Q: What does RPBE ΔSCF on r2SCAN+rVV10 geometries give for a Ta atom (in Cl3H2NTa; bonded to N and 3 Cl, and to N of the surface) of the adsorbed product of the step N-TaCl4* + NH2 → N-TaCl3(NH2)* + Cl (earlier: TaCl5 binds at N-H and loses Cl as HCl) on θ-TaN(0001), with a full layer of NH in the places of the next N (1.12 nm⁻² coverage) (remark: not checked against measurements; an idealized termination; the slab is probably too thin, so it may be 0.4 eV off; the product may have lower forms; less sure for a transition metal in a compound)?
A: The XPS chemical shift of Ta 4f7/2 vs. Ta bonded to 5 Cl in TaCl₅(g) (adsorbate-free surface work function added) is -6.17 eV.